Within optB88-vdW, Cu$_6$ZrSc in P4/mmm is found to have a density of states N(E) averaged over approximately E$_F$ ± 0.2 eV of 0.915 states/eV per atom.